Computed values

Calculations on the etch step Cl(g) → Cl (on the site's own Si), with none of the surface's bonds parted (the first reaction of Cl• near the Si-Si back bond of (*Si)3SiCl) on Si(111) with a full layer of H, one on each top Si atom (1.15 nm² cell) with HSE06-D3(BJ)//r2SCAN+rVV10 (remark: this method missed its lab check on barriers; a barrierless path may exist; another bond may react more easily; its electronic state is in doubt; semilocal DFT tends to lower or remove radicals' barriers; the etchant has already bound at the start; the saddle covers only part of the step; the saddle may be that of another motion) yield an activation barrier in the reverse direction of 0.19 eV.

Calculations on a Si dangling bond (backed by three Si, a centre of the Pb family) near the interface of Si4O5N2 on Si(001) (0.9 Å into the Si from interface 1, total charge +1, reaction: among the atoms of Si-H + H in a bond of the channel, a step that breaks Si-H and Si-H and forms Si-Si and H-H) with HSE06 hybrid DFT (remark: one path at one site in one model; a more direct path may be much lower; the H2 is bound to the site; the end differs between HSE06 and r2SCAN; this method missed its lab check) yield an energy of the transition state relative to the final state of 0.16 eV.